Crystal, Symmetry, Case, Method, Remark, Result
chalcopyrite zinc silicon phosphide, I-42d, "silicon-site platinum (PtSi), 1 out of 10", MS-PBEl, doubtful: it includes the strain energy of another functional's geometry, substitution energy 1.87 eV
NaCl-type plutonium monophosphide, -, "phosphorus-site arsenic (AsP), 1 out of 16", r2SCAN meta-GGA, doubtful: the cell isn't fully relaxed, substitution energy -0.52 eV
titanium gallium phosphide (Ti6Ga2P), P-62m, "titanium-site zirconium (ZrTi) (12-fold site), 1 out of 18", r2SCAN meta-GGA, -, density of states within about 0.4 eV of the Fermi level 0.867 states/eV per atom
L12 PtFe3 (311), -, d_slab = 4.4 Å, DFT (PBEsol), -, density of states within about 0.2 eV of the Fermi level 0.991 states/eV per atom; spin polarisation near the Fermi level -60.91 %; largest spin moment on one atom 2.957 μB
Y2Pd2Au, P4/mbm, -, r2SCAN meta-GGA, doubtful, density of states within about 0.2 eV of the Fermi level 0.520 states/eV per atom
hafnium titanium bismuth antimonide (Hf2Ti2BiSb), I4mm, -, HSE06 hybrid DFT, doubtful: it includes the strain energy of another functional's geometry, formation energy -0.43 eV/atom
Ca2MgCu4 intermetallic, I4/mcm, "(101) surface plane, d_slab = 6.0 Å", r2SCAN meta-GGA, -, surface energy 0.93 J/m2
NbZr3C2N2 (11-20), P-6m2, d_slab = 7.9 Å, HISS, -, density of states within about 0.2 eV of the Fermi level 0.357 states/eV per atom
Ga2PBi, I-42d, "(110) surface, 6.2 Å film", HISS, -, calculated band gap 0.57 eV
barium tin chloride (Ba3SnCl2), -, "thin film exposing the (010) face, thickness ≈ 10 Å, indices referred to the ordered cell, Sr substituted for the outermost Ba", BLYP, -, work function 1.61 eV
SnSi2N4, Pm, "silicon-site chromium (CrSi) (site 3 of 4), 1 out of 8", DFT (PBEsol), -, substitution energy 2.98 eV
BaPdGe2, R-3m, -, MACE-MPA-0 (machine-learned potential), -, lowest optical phonon at the zone centre (negative if imaginary) 82.90 cm⁻¹